DFT results

B1WC predicts that the vanadium cobalt iridium silicide V₂CoIrSi₂ (P-4m2, tetragonal) (+2% [110] uniaxial strain) has a calculated band gap of 1.12 eV.